Computed values

With r2SCAN, we obtain for wurtzite zinc sulfide in P63mc (temperature: 300) a c-axis phonon thermal conductivity κ_ph at T = 300 K (Boltzmann transport equation, r²SCAN meta-GGA) of 37.37 W/(m·K). Experimentally, ZnS (phase not stated) has a thermal conductivity of 26.5 W/(m K) (273 K).
With r2SCAN, we obtain for Al2Ge2Os3Si in P-4n2 (temperature: 300) a c-axis phonon thermal conductivity κ_ph at T = 300 K (Boltzmann transport equation, r²SCAN meta-GGA) of 2.01 W/(m·K).
Calculations on LiLuZnP2 in P3m1 (temperature: 300) with r2SCAN yield a c-axis phonon thermal conductivity κ_ph at T = 300 K (Boltzmann transport equation, r²SCAN meta-GGA) of 6.43 W/(m·K).
With r2SCAN, we obtain for Ga2InN3 in Cmc21 (temperature: 300) a c-axis phonon thermal conductivity κ_ph at T = 300 K (Boltzmann transport equation, r²SCAN meta-GGA) of 68.99 W/(m·K).
Calculations on Al2CS in P-3m1 (temperature: 300) with r²SCAN+rVV10 yield a c-axis phonon thermal conductivity κ_ph at T = 300 K (Boltzmann transport equation, r²SCAN meta-GGA) of 3.79 W/(m·K).
With r²SCAN+rVV10, we obtain for stannite Cu2SiTe4Zn (temperature: 300) a c-axis phonon thermal conductivity κ_ph at T = 300 K (Boltzmann transport equation, r²SCAN meta-GGA) of 8.04 W/(m·K).
With r2SCAN, we obtain for AuTlZr in F-43m (temperature: 300) a c-axis phonon thermal conductivity κ_ph at T = 300 K (Boltzmann transport equation, r²SCAN meta-GGA) of 8.94 W/(m·K).
Calculations on CdCl6Mg2 in P-31m (temperature: 300) with r²SCAN+rVV10 yield a c-axis phonon thermal conductivity κ_ph at T = 300 K (Boltzmann transport equation, r²SCAN meta-GGA) of 0.85 W/(m·K).